DFT results

Calculations on a sheet of GaSbSe₃ with RPBE yield a computed electronic band gap of 0.00 eV.

With DFT (PBEsol), we obtain for trigonal Ti₄In₂CO (space group #164) (-0.5% biaxial strain in the (0001) plane) a computed electronic band gap of 0.00 eV.

With r2SCAN meta-GGA, we obtain for cubic perovskite barium germanate (at 4 GPa) (remark: doubtful: the gap is so narrow that the bands may be crossed or inverted) a computed electronic band gap of 0.11 eV.

With HSE06@PBE, we obtain for a sheet of germanium selenide (+3% uniaxial strain along a shortest lattice vector) (remark: doubtful: the k-points may have missed a band edge, or a crossing of bands) a computed electronic band gap of 1.28 eV.

With HSE03, we obtain for tetragonal ordered Ga₀.₂Sc₀.₈N (space group #87) (on the lattice of InSc4N5) a computed electronic band gap of 1.50 eV.

Calculations on monoclinic ordered Mg₀.₄Hg₀.₆S₀.₂Te₀.₈ (space group #8) with HSE06@PBE yield a computed electronic band gap of 0.91 eV.

With r2SCAN+rVV10, we obtain for monoclinic ordered ReW₀.₅Mo₀.₅Te₄ (space group #6) (at 6 GPa) a computed electronic band gap of 0.00 eV.

Calculations on cubic hafnium silicate (space group #216) with HSE06@PBE yield a computed electronic band gap of 6.39 eV. Measurements on HfSiO4 (amorphous) find a band gap of 6.0 eV.

Calculations on cubic aluminum nitride (space group #216) (+2.4% uniaxial strain along [111], other dimensions held) with DFT (PBE) yield a computed electronic band gap of 3.21 eV. Measurements on unstrained AlN (zincblende, F-43m) find a band gap of 5.4 eV (298 K).

With HSE06@PBE, we obtain for a sheet of InGaS2 (on the lattice of InGaSe2) a computed electronic band gap of 2.01 eV.

Calculations on orthorhombic titanium monosilicide (space group #65) (-2.4% uniaxial strain along [001]) with LDA (VWN) yield a computed electronic band gap of 0.00 eV. Measurements on unstrained TiSi (Pnma) find a band gap of 0 eV (metallic, no gap).

With HSE06 hybrid DFT, we obtain for GeO (space group P4/nmm) a computed electronic band gap of 1.48 eV.